Computed values

bare amorphous InGaZnO4, C atom (bonded to O and 2 C) of intact adsorbed hexafluoroacetylacetone (enol), coverage 0.86 per nm² | r²SCAN ΔSCF on r²SCAN+rVV10 geometries (remark: not checked against measurements; one small patch, and a learned potential made the glass; at best metastable, as a reacted form is lower; a bond of the surface opens) | C 1s ΔBE (ref. C in gas-phase hfacH, bonded to O and 2 C, bonds to non-H atoms 1.23, 1.43 and 1.54 Å): -1.67 eV | initial-state part of the C 1s shift (relative to C bonded to O and 2 C in gaseous Hhfac, 1.23, 1.43 and 1.54 Å from its heavy neighbours): -0.43 eV | final-state (screening) part of the C 1s shift (relative to C bonded to O and 2 C in gaseous Hhfac, 1.23, 1.43 and 1.54 Å from its heavy neighbours): -1.24 eV